Computed values

| Formula | Space group | Method | Result |
|---|---|---|---|
| hexagonal MoZrN2 | P-6m2, No. 187 | r2SCAN | calculated bandgap 0.00 eV |
| orthorhombic NbMoO5 | Amm2, No. 38 | PBEsol | net magnetization 0.08 μB/atom |